YCu2Sn2 in P4/nmm, -2% biaxial strain in the (001) plane
functional: HSE12s
DOS near EF (about ±0.2 eV): 0.294 states/eV per atom
mean biaxial stress (tension positive): -1.922 GPa